Simulation summary

crystal  space group  case  method  volume [Å³/atom]
TcBa₂Se₄  I4/mmm, tetragonal  (100) in-plane biaxial strain of +2.4%  PBEsol  28